DFT results

crystal, symmetry, case, theory, remark, result
orthorhombic AlAsInSb, "Pmn2_1, no. 31", "(110)-oriented surface, 11.2 Å film", N12-SX, -, VBM depth below vacuum 5.13 eV
tetragonal BaCaTe4, "P4/nbm, no. 125", "(100)-oriented surface, 3.4 Å film", GW (G₀W₀@PBEsol), -, computed E_g 2.83 eV
tetragonal Al2Y3Zn, "P4/mmm, no. 123", "neutral vacant aluminum site, 24-atom cell, from the pure elements", MACE-MPA-0 (machine-learned potential), -, defect formation enthalpy ΔH_f 1.38 eV
monoclinic CN3Nb2Ti2, "C2/m, no. 12", "(010)-oriented surface, 4.6 Å film", r²SCAN, -, electron work function 3.51 eV
tetragonal Cr2Hf3N5, "I4/mmm, no. 139", -, r2SCAN+rVV10, -, ΔH_f -1.53 eV atom⁻¹
Ga15Al9Se12P2S10, Cm, close pair, LDA, doubtful: it includes the strain energy of another functional's geometry, pair interaction energy (negative = attractive) -0.971 eV
orthorhombic CoNiSi, "Pnma, no. 62", "(110)-oriented surface, 7.3 Å film", HSE, -, magnetic moment 0.59 μB/atom
rhombohedral As4Ga2In3Sb, "R3m, no. 160", -, GGA-PBEsol, without LO-TO splitting, highest Γ-point phonon frequency 252 cm^-1
Ag2HgGeSTe3, Cm, -, GW (G₀W₀@r2SCAN), -, computed largest E_g near the Fermi energy 0.553 eV; computed electronic gap between occupied and empty levels 0.553 eV
rhombohedral CuNiSn6, "R-3, no. 148", -, GGA-PBEsol, -, cell length a 6.188 Å; lattice parameter c 16.26 Å; crystallographic density D_x 7.711 g/cm³; avg. NN distance r_NN 2.531 Å; minimum distance between any two atoms 2.519 Å
tetragonal F2Fe2OSe2Sr2, "I4/mmm, no. 139", "neutral interstitial iron, 36-atom cell, from the pure elements", r2SCAN+rVV10, doubtful: it includes the strain energy of another functional's geometry, defect formation enthalpy ΔH_f 2.74 eV
rhombohedral BiTeY2, "R-3m, no. 166", "neutral oxygen at an interstitial site, 28-atom cell", r²SCAN, -, density of electronic states g(E) within roughly 0.4 eV on either side of the Fermi level 0.335 states/eV per atom
rhombohedral Ge3Se4TeY8, "R-3m, no. 166", "neutral boron at an interstitial site, 32-atom cell, from the pure elements", r²SCAN, -, defect formation enthalpy ΔH_f 2.35 eV
rhombohedral LiW15, "R-3m, no. 166", close pair, HSE, doubtful: it includes the strain energy of another functional's geometry, pair interaction energy (negative = attractive) 0.096 eV
orthorhombic B4ReU, "Cmmm, no. 65", "(010)-oriented surface, 13.9 Å film", HSEsol, doubtful: it includes the strain energy of another functional's geometry, γ_surf 3.17 J/m^2
trigonal AsIn4N3, "P3m1, no. 156", "(11-20)-oriented surface, 3.7 Å film", r²SCAN, -, computed E_g 1.60 eV